DFT results

* Rb2Y2ZrSe6 (C2/m): r2SCAN+rVV10 V_zz(Rb) -4.93 ×10²¹ V/m², electric field gradient asymmetry η at the rubidium nucleus 0.15, size of the Rb NMR quadrupolar coupling C_Q 15.9 MHz, highest NQR transition frequency for Rb 7.98 MHz, V_zz(Y) 0.83 ×10²¹ V/m², electric field gradient asymmetry η at the yttrium nucleus 0.25
* Rb2AgInCl6 double perovskite: r2SCAN+rVV10 In 5p electron count per atom (filled states) 1.4, Cl 3p electron count per atom (filled states) 5.6, DOS-weighted average of E − E_VBM over occupied Cl 3p states -2.43 eV
* NbMoC (Fdd2): DFT-r2SCAN ⟨q_Bader⟩(Nb) 1.11 e, ⟨q_Bader⟩(Mo) 0.63 e, ⟨q_Bader⟩(C) -1.74 e
* Sc5Mg4Ag (P4/mmm): DFT-r2SCAN resistivity–mean free path product along the worst axis 17.4 ×10⁻¹⁶ Ω m², transport spin polarization P_t -6 %
* Ca2InO3F (P4/nmm): DFT-r2SCAN density-of-states mass of conduction electrons 0.42 mₑ, effective density of states in the conduction band at 300 K 6.8e+18 cm⁻³, energy separation to the next conduction band 0.69 eV, m_h 0.85 mₑ, hole DOS mass m_dh 2.5 mₑ, effective density of states for holes at T = 300 K 9.8e+19 cm⁻³
* Ac2PtO4 (Cmce): r2SCAN shifted to the HSE06 gap refractive index along the a axis at 589 nm 2.20, refractive index along the b axis at 589 nm 3.70, refractive index along the c axis at 589 nm 3.70
* Sr3Ca2Pt2 (C2/c): DFT-r2SCAN average Bader volume of Sr 25.3 Å³, average Bader volume of Ca 22.6 Å³, average Bader volume of Pt 55.1 Å³
* Mn2CoGe (P4/mmm): DFT-r2SCAN (remark: metallic, and in good metals electrons carry most of the heat) K/G 2.05, longitudinal sound velocity v_L 5.39 km/s, sound velocity v_T (shear mode) 2.93 km/s, mean sound speed 3.27 km/s, θ_D 410 K, minimum lattice contribution to the thermal conductivity 1.1 W/mK
* Sr12Ca3Mg (P4/mmm): DFT-r2SCAN enthalpy of formation 0.0 eV per atom
* Ba7H12Br2 (P-6): DFT-r2SCAN m_e* 1.70 mₑ
* Hf3Cu4Ga2 (P-62m): DFT-r2SCAN enthalpy of formation -0.4 eV per atom
* Mg3TiRh4 (R-3m): DFT-r2SCAN Im ε_inter at ħω = 0.5 eV 49, Im ε_inter at ħω = 0.75 eV 47, Im ε_inter at ħω = 1 eV 16, Im ε_inter at ħω = 1.25 eV 17, Im ε_inter at ħω = 1.5 eV 20, Im ε_inter at ħω = 2 eV 21
* ordered Mg0.5Zn2.5Au (Immm): DFT-r2SCAN Im ε_inter at ħω = 3 eV 9.4, Im ε_inter at ħω = 5 eV 2.3
* Co5RhGa6 (Cmmm): DFT-r2SCAN average Bader volume of Co 12.0 Å³, average Bader volume of Rh 16.1 Å³, average Bader volume of Ga 11.4 Å³
* SrPdCd2 (Cmcm): DFT-r2SCAN elastic constant C11 82.2 GPa, elastic constant C12 32.5 GPa, elastic constant C13 55.1 GPa, elastic constant C22 66.2 GPa, elastic constant C23 28.6 GPa, elastic constant C33 75.0 GPa
* C6H12CuN2O8 (Fdd2): r2SCAN+rVV10 shifted to the HSE06 gap refractive index along the a axis at 589 nm 1.52, refractive index along the b axis at 589 nm 1.69, refractive index along the c axis at 589 nm 1.62